Calculated properties

Q: What does transition-state theory on r2SCAN+rVV10 give for a single Cu adatom at an Ni-substituted A-type step of Cu(111), with every second edge atom replaced by Ni (remark: this method missed its lab check on barriers; the added element's arrangement is assumed; only a scale, as the barrier is under 3 kT)?
A: The k_terrace per path for hopping (T = 25 °C) is 1.1e+11 s⁻¹, the k_terrace per path for hopping (T = 100 °C) is 2e+11 s⁻¹, the k_terrace per path for hopping (T = 250 °C) is 3.9e+11 s⁻¹ and the k_terrace per path for hopping (T = 400 °C) is 5.6e+11 s⁻¹.

Q: What does transition-state theory on RPBE with r2SCAN+rVV10's prefactor give for a single Rh adatom at a close-packed step on the W(110) surface (remark: the same calculation in r2SCAN+rVV10 missed its lab check on barriers)?
A: The k_terrace per path for hopping (T = 25 °C) is 0.28 s⁻¹, the k_terrace per path for hopping (T = 100 °C) is 100 s⁻¹, the k_terrace per path for hopping (T = 250 °C) is 86000 s⁻¹ and the k_terrace per path for hopping (T = 400 °C) is 3.6e+06 s⁻¹.